DFT results

According to DFT (r2SCAN), Pt<sub>3</sub>NaO<sub>6</sub> [Cmmm, #65] has a bulk elastic modulus of 188 GPa. According to DFT (r2SCAN), Ge2Te3 [P-31m] has a bulk elastic modulus of 23 GPa. At the DFT (PBEsol) level, Ir<sub>4</sub>Ta<sub>11</sub> [P4<sub>2</sub>/mnm, #136] shows a bulk elastic modulus of 263 GPa. According to r²SCAN+U, SrAu2O4 [I41/a] has a bulk elastic modulus of 109 GPa. According to DFT (r2SCAN), Al<sub>6</sub>WZr [P4/mmm, #123] has a bulk elastic modulus of 132 GPa. According to DFT (PBEsol), Zr<sub>5</sub>ScN<sub>6</sub> [C2/m, #12] has a bulk elastic modulus of 261 GPa. According to r²SCAN+U, trivanadium heptoxide [C2/c, #15] has a bulk elastic modulus of 83 GPa. At the r²SCAN+rVV10 level, CaGeSe<sub>2</sub> [P2<sub>1</sub>/c, #14] shows a bulk elastic modulus of 39 GPa. At the DFT (r2SCAN) level, Ca<sub>2</sub>SrP<sub>2</sub> [P-3m1, #164] shows a bulk elastic modulus of 44 GPa. At the r²SCAN+rVV10 level, FeTaSi [Pnma, #62] shows a bulk elastic modulus of 200 GPa. According to r²SCAN+rVV10, Ag<sub>3</sub>BaTe<sub>3</sub> [P6<sub>3</sub>/m, #176] has a bulk elastic modulus of 16 GPa. At the r²SCAN+U level, GaNi<sub>8</sub>B<sub>15</sub>O<sub>32</sub> [P1, #1] shows a bulk elastic modulus of 203 GPa. At the DFT (PBEsol) level, Sc<sub>5</sub>Si<sub>3</sub> [P6<sub>3</sub>/mcm, #193] shows a bulk elastic modulus of 90 GPa. According to r²SCAN+D4, LiAuI4 [P21/c] has a bulk elastic modulus of 15 GPa. At the DFT (r2SCAN) level, Co<sub>4</sub>Zr<sub>3</sub>Ge<sub>4</sub> [Immm, #71] shows a bulk elastic modulus of 152 GPa. According to DFT (r2SCAN), Pt<sub>5</sub>Mg<sub>2</sub>Ge [Pbam, #55] has a bulk elastic modulus of 190 GPa.